the aqueous cleavage of the Zr-O bond of Zr(OH)3-OZr(OH)3 (a cluster model of ZrO2) by two HF (3 further explicit waters, etchant at 1 mol/L, its parts already together, a path on which the metal first binds the new group) was studied in r2SCAN-D4/SMD//B3LYP-D4 (remark: this method missed its lab check; includes the metal's uptake of water; the metal may hold too few waters; forms with a further bridge, which can be much lower, were left out), where its relative Gibbs energy of TS4 (2 H transfers, 25 °C, separated reactants taken as zero) equals -129.0 kJ/mol, its Gibbs energy of I4 with respect to the separated reactants at 25 °C, intact-bond species with a new non-water group on the metal equals -132.9 kJ/mol, its ΔG(TS5, Zr-O breaking) at 25 °C relative to separated reactants equals -126.3 kJ/mol and its G(product complex) − G(separated reactants) at 25 °C equals -153.4 kJ/mol. Within ωB97M-V/SMD//B3LYP-D4, the silicon nitride wet-etch step in which H2O cleaves the Si-N bond of the model cluster Si(NH2)2(OH)-NHSiH3 in aqueous solution (associative pathway in pure water, 2 extra explicit H2O) (remark: this method missed its lab check) is found to have a fourth transition-state free energy with respect to infinitely separated reactants (silicon–nitrogen bond cleavage, 25 °C) of 34.9 kJ/mol and a G(product complex) − G(separated reactants) at 25 °C of -32.0 kJ/mol. HO2⁻ (O-O intact) cleavage of the Ta-N bond of TaO(OH)2-NHTaO(OH)2 in aqueous solution, a cluster model of the oxidised surface of Ta nitride (plus 3 explicit H2O, etchant conc. 1 M, route beginning with attachment of the incoming group to the metal) was studied in LC-ωPBE-D3(BJ)/SMD//B3LYP-D4 (remark: this method missed its lab check; includes the metal's uptake of water; the metal may hold too few waters; forms with a further bridge, which can be much lower, were left out), where its fourth transition-state free energy with respect to infinitely separated reactants (tantalum–nitrogen bond cleavage, 25 °C) equals -144.2 kJ/mol and its G(product complex) − G(separated reactants) at 25 °C equals -213.0 kJ/mol. Within r2SCAN-D4/SMD//B3LYP-D4, aqueous cleavage of the Si-P bond in SiF3-PH2 (cluster model of phosphorus-doped silicon) by HF2⁻ (1 M etchant, 3 more waters treated explicitly, associative channel) (remark: this method missed its lab check; in ωB97M-V/SMD it lies below a neighboring minimum, so is no barrier from that side) is found to have a fourth transition-state free energy with respect to infinitely separated reactants (silicon–phosphorus bond cleavage, 25 °C) of -104.9 kJ/mol. Within r2SCAN-D4/SMD//B3LYP-D4, the aqueous cleavage of the Si-N bond of Si(NHSiH3)F2-NHSiH3 (a cluster model of silicon nitride) by H2F3⁻ (3 further explicit waters, etchant at 1 mol/L, associative path) (remark: this method missed its lab check; in ωB97M-V/SMD it lies below a neighboring minimum, so is no barrier from that side) is found to have a relative Gibbs energy of TS4 (2 H transfers, 25 °C, separated reactants taken as zero) of -45.6 kJ/mol. Within PBE0-D3(BJ)/SMD//B3LYP-D4, Si-N bond breaking by OH⁻(aq) in SiCN modeled as a SiF3-NHCH3 cluster (1 M etchant, 3 more waters treated explicitly, associative channel) (remark: this method missed its lab check) is found to have a fourth transition-state free energy with respect to infinitely separated reactants (silicon–nitrogen bond cleavage, 25 °C) of -51.1 kJ/mol and a G(product complex) − G(separated reactants) at 25 °C of -102.0 kJ/mol. Within PBE0-D3(BJ)/SMD//B3LYP-D4, the aqueous cleavage of the Si-O bond of SiF3-OAl(OH)2(H2O) (a cluster model of a silicate of Al) by F⁻ (3 further explicit waters, etchant at 1 mol/L, associative path) (remark: this method missed its lab check; in ωB97M-V/SMD it lies below a neighboring minimum, so is no barrier from that side; includes the metal's uptake of water; the metal may hold too few waters; forms with a further bridge, which can be much lower, were left out) is found to have a free energy of the H-transfer transition state TS4 relative to the isolated reactants at 25 °C of -24.0 kJ/mol. Within PBE0-D3(BJ)/SMD//B3LYP-D4, the silicon nitride wet-etch step in which water, aided by H2SO4, cleaves the Si-N bond of the model cluster SiF3-NHSiH3 in aqueous solution (reactants plus 3 explicit H2O, preformed etchant complex conc. 1 M, associative mechanism) (remark: this method missed its lab check) is found to have a ΔG‡ of TS4 measured from the separated reactants at 25 °C (Si–O scission and H transfer) of 17.2 kJ/mol and a G_rel of the 4th intermediate (adduct, 25 °C, separated reactants as reference) of -12.5 kJ/mol. the aqueous cleavage of the Si-N bond of SiF3-NHSiF3 (a cluster model of silicon nitride) by water (helped by H3PO4) (3 further explicit waters, etchant at 1 mol/L, associative path) was studied in LC-ωPBE-D3(BJ)/SMD//B3LYP-D4 (remark: this method missed its lab check; in ωB97M-V/SMD it lies below a neighboring minimum, so is no barrier from that side), where its free energy of the H-transfer transition state TS4 relative to the isolated reactants at 25 °C equals -23.3 kJ/mol. Within ωB97M-V/SMD//B3LYP-D4, the aqueous cleavage of the Si-N bond of SiF3-NHSi(CH3)3 (a cluster model of SiCN) by OH⁻ (3 further explicit waters, etchant at 1 mol/L, associative path) (remark: this method missed its lab check) is found to have a fourth transition-state free energy with respect to infinitely separated reactants (silicon–nitrogen bond cleavage, 25 °C) of -27.0 kJ/mol and a G(product complex) − G(separated reactants) at 25 °C of -86.8 kJ/mol.